Formula  Space group  System  Method  Calculated band gap E$_g$ [eV]  experiment
monoclinic PdTa$_2$S$_2$Se$_4$  C2/m  biaxial ε$_∥$ = -1%, (010) plane  PBE+D3(BJ)  0.00  -
tetragonal ScGaB$_2$N$_4$  P-42m  [110] axis strained uniaxially by -0.8%  GW (G0W0 from PBE)  3.47  -
GeSi2O6  C2  +2.4% biaxial strain in the (010) plane  GGA-PBEsol  4.19  -
Al2O3  R-3  -  HSE  7.50  Al2O3 (phase not stated): band gap = 8.8 eV (approximate)